crystal  space group  case  method  remark  result
Pt$_5$Se$_9$Te  P1, triclinic  Pt-site Bi ($\mathrm{Bi_{Pt}}$) (site 5 of 5), 1 of 10 replaced  r2SCAN+rVV10  -  lattice parameter along the a axis 3.768 Å; b lattice parameter 6.582 Å; lattice parameter c 14.26 Å; mean dopant–neighbour distance over the 6 closest atoms 2.867 Å; atomic volume change ΔΩ/Ω$_0$ 4.631 %
Ru4Co7Ni  P3m1  Pt substituting for Ru (site 4 of 4), 25% Pt  PBEsol  doubtful  lattice parameter along the a axis 2.588 Å; lattice parameter c 24.20 Å; mean dopant–neighbour distance over the 12 closest atoms 2.649 Å; atomic volume change ΔΩ/Ω$_0$ 1.731 %
Nb$_4$WMo$_3$  P4/mmm, tetragonal  Mo-site Mn ($\mathrm{Mn_{Mo}}$) (site 1 of 2), 1 of 12 replaced  r²SCAN  -  lattice parameter along the a axis 3.212 Å; lattice parameter c 12.85 Å; mean dopant–neighbour distance over the 8 closest atoms 2.750 Å; atomic volume change ΔΩ/Ω$_0$ -0.800 %
β-Ti$_3$Au  -  Ti-site Cr ($\mathrm{Cr_{Ti}}$), 1 of 24 replaced  r²SCAN  -  lattice parameter along the a axis 5.083 Å; mean dopant–neighbour distance over the 14 closest atoms 2.939 Å; atomic volume change ΔΩ/Ω$_0$ -0.067 %